half-Heusler VRuSb, (110) surface, 10.6 Å thick; DFT (PBEsol); electron affinity 4.35 eV
LaBS3 in P21/m, no. 11, (100) surface, 5.0 Å thick; TASK; electron affinity 3.14 eV
ZrSnS2Se2 in Pmn21, no. 31, free-standing 2D crystal, 2-layer slab; HISS (remark: doubtful); electron affinity 6.12 eV
Y2LuScO6 in P-6m2, no. 187, (11-20) surface, 7.2 Å thick; r²SCAN+D3(BJ)-ATM; electron affinity 1.50 eV
LaPbO2Cl in P21/m, no. 11, (001) surface, 15.8 Å thick; HSE06 hybrid DFT; electron affinity 1.72 eV
AlBN2 in R3m, (11-20) surface, 4.3 Å film; DFT (PBEsol); electron affinity 3.83 eV
BeZn2SeTe2 in P3m1, no. 156, (11-20) surface, 8.2 Å thick; DFT (PBEsol); electron affinity 3.43 eV
CdCl2-type CoCl2, free-standing 2D crystal, 1-layer; mTASK; electron affinity 4.21 eV
SrGeV2O8 in C2/m, no. 12, (100) surface, 12.6 Å thick; DFT-LDA; electron affinity 5.47 eV
CaAl2Te4 in P4/nbm, no. 125, (100) surface, 8.0 Å thick; HSE03; electron affinity 3.58 eV
Lu2Ge2O7 in C2/m, no. 12, (110) surface, 16.1 Å thick; HSE06 hybrid DFT; electron affinity 2.60 eV
Ag2GeS3 in P21/c, (010) surface, 9.7 Å film; HSE06 hybrid DFT; electron affinity 3.89 eV
SrSnF6 in Fm-3m, no. 225, (001) surface, 4.4 Å thick; HISS+SOC; electron affinity 2.40 eV
ordered Mg0.5Hg0.5Se in I-42d, no. 122, (110) surface, 10.6 Å thick; DFT-LDA; electron affinity 4.68 eV
CuGa2AsSe2 in Cmc21, (010) surface, 10.3 Å film; vdW-DF; electron affinity 4.00 eV
LiBa2AgP2 in P-6m2, no. 187, (11-20) surface, 6.7 Å thick; r2SCAN meta-GGA; electron affinity 1.97 eV
Mg2Ga2S5 in P-3m1, no. 164, free-standing 2D crystal, 1-layer; rVV10; electron affinity 4.48 eV
Pb4SnSSe4 in C2/m, no. 12, (010) surface, 4.3 Å thick; HSE06 hybrid DFT; electron affinity 3.03 eV
Ca2SnTe3 in P-3m1, no. 164, (11-20) surface, 6.7 Å thick; DFT-LDA; electron affinity 4.05 eV
BeP2 in P41212, no. 92, (001) surface, 12.7 Å thick; r2SCAN meta-GGA; electron affinity 4.02 eV
Zn6S5Se in C2, no. 5, (100) surface, 17.2 Å thick; TM; electron affinity 3.74 eV
Ge9C in Cm, no. 8, (010) surface, 3.9 Å thick; HSE06 hybrid DFT (remark: doubtful); electron affinity 4.36 eV
Ca2PbBr6, neutral Ca monovacancy in a sheet, 27-atom supercell; r2SCAN meta-GGA; electron affinity 6.80 eV
SnGe2 in Imma, no. 74, (001) surface, hydrogen-terminated film, 12.0 Å thick; r²SCAN+rVV10; electron affinity 3.99 eV